Computed values

SiO₂ on Si₀.₇₅Ge₀.₂₅(110) coherently strained to Si, Si dangling bond (backed by three Si, a centre of the Pb family) near the interface, 1.0 Å into the Si0.75Ge0.25 from interface 1
functional: HSE06
remark: one site in one model; this method failed its lab check on Si and SiC
(0/-1) charge transition level above the VBM of Si₀.₇₅Ge₀.₂₅: 0.64 eV

uncovered (110) face of tungsten, C atom (in C8H23N4Zr; bonded to H and N, and to 3 W of the surface) of reacted Zr(NMe2)4 (split into C8H23N4Zr (on W) and H (on W)), coverage 0.88 per nm²
functional: RPBE ΔSCF on r2SCAN+rVV10 geometries
remark: its lab check passed, but had no case like this; other products may be lower
C 1s binding energy (referenced to the Fermi level, calibrated to one measured line): 284.35 eV

InGaZnO₄ in a low-density amorphous state at 5.53 g/cm³, O atom (neighbours Ga at 1.84 Å (which has 4 O), Ga at 1.87 Å (4 O), In at 2.18 Å (6 O)), defect-free, quenched sample 4
functional: r²SCAN
remark: not checked against measurements; a learned potential made the glass
initial-state ΔBE(O 1s) vs. the O mean in the defect-free film: 0.11 eV

gaseous GeOCl, name: chlorooxogermanium
functional: binary-encounter-Bethe (BEB) theory on Hartree-Fock orbitals with an ωB97M-V threshold
remark: its ionization threshold is unsure
maximum total electron-impact ionization cross section: 7.18 Å²

gas-phase electron-impact dissociative ionization e + BH₂(PH₃) → BH₂⁺ + PH₃ + 2e
functional: r2SCAN-D4//ωB97X-D3(BJ)
remark: not checked against measurements
thermodynamic threshold energy at 0 K: 10.25 eV

reaction HN(CH3)2* → N(CH3)2* + H* on Si-terminated ZrSi2(021) (axes c < a < b)
functional: rev-vdW-DF2
breaking N-H bond distance at the TS: 1.56 Å
ν‡ (magnitude of the imaginary frequency, fixed slab): 1114 cm^-1
q_ads(TS), net Bader charge: -0.65 e
ZPVE correction to the forward barrier height: -0.23 eV

perovskite phase of SrTiO₃, (111) film at -2% biaxial strain, space group P-1
functional: DD-PBE0 on r2SCAN+rVV10 geometries
remark: not checked against measurements
theoretical band gap E_g: 3.39 eV

bare Mo(110), reaction Ru(C6H6)(chd) → C12H13Ru* + H* (by C-H scission; Ru(C6H6)(chd) = (benzene)(1,3-cyclohexadiene)ruthenium), 1.12 nm² cell
functional: RPBE//r2SCAN+rVV10
remark: r2SCAN+rVV10 missed its lab check on barriers
transition-state energy referenced to the reactants at infinite separation: -0.39 eV

CH₃N(CH₃)CH₂C(CH₃)(O)O* + O* → CH₃N(CH₂)CH₂C(CH₃)(O)O* + OH* on Cu(111)
functional: rev-vdW-DF2
remark: this method missed its lab check
ΔE‡ from the separately adsorbed reactants: 0.99 eV

formation of cyclo[CH(SiH₂)CHCHCHCH]* and H* from cyclo[CH(SiH₃)CHCHCHCH]* on the NiSi(111) facet with Ni/Si termination
functional: RPBE//rev-vdW-DF2
remark: no saddle, as the path falls straight to the products
proposed-path barrier height above the adsorbed initial state: 0.57 eV
peak energy of the proposed reaction pathway with respect to the gaseous reactant: 0.04 eV

a free-standing (101) film of 8 cation layers cut from polar orthorhombic (Pca21) ZrO2, polar axis c, with 4 H2O taken up on each face per 37 Å² cell
functional: r2SCAN+rVV10
remark: not checked against measurements
relative energy of the parent bulk polymorph, referenced to bulk monoclinic P21/c: 34.8 meV per cation

amorphous MgAl₂O₄ network, reaction Al-O + H2O → Al-OH + H-O of one molecule with one Al-O bond, at one 1.82 Å bond picked as typical, with the attacked Al bonded to 5 O, and the leaving O to 2 Al and 1 Mg at angles of 98° and 116° to the bond, in the product
functional: r2SCAN+rVV10
remark: a learned potential made the glass; other bonds change too; the molecule falls apart with no barrier
distance between the attacked Al and the leaving O: 3.55 Å
Al···O separation of the attacked centre and the guest molecule's O: 1.96 Å
d(O_molecule–H_transferred): 1.65 Å
distance of the transferred hydrogen atom from the leaving oxygen atom: 0.97 Å